First-principles data

| Compound | System | Method | Remark | Result |
|---|---|---|---|---|
| N on O's site with added F near the interface of amorphous SiO2 on amorphous InGaZnO4 (model 2) | 1.5 Å into the amorphous InGaZnO4 from interface 1 | r2SCAN meta-GGA | one site in one model; the glass itself may hold the carrier; includes a wider rearrangement of the stack; the same calculation in HSE06 missed its lab check | 0/-1 CTL referenced to the VBM of amorphous InGaZnO4 1.25 eV |
| an O vacancy with added N near the interface of amorphous Al2O3 on amorphous InGaZnO4 | 2.4 Å into the amorphous InGaZnO4 from interface 1 | HISS | one site in one model; the glass itself may hold the carrier; includes a wider rearrangement of the stack; the same calculation in HSE06 missed its lab check | +5/-1 CTL referenced to the VBM of amorphous InGaZnO4 2.71 eV |
| substitutional Ga on an Hf site near the amorphous HfO2/amorphous InGaZnO4 interface | 2.0 Å from interface 2 in a-HfO2, coordinated by 6 O | TASK | one site in one model; one charge is only metastable; the glass itself may hold the carrier; the same calculation in HSE06 missed its lab check | 0/-1 CTL referenced to the VBM of amorphous InGaZnO4 0.00 eV |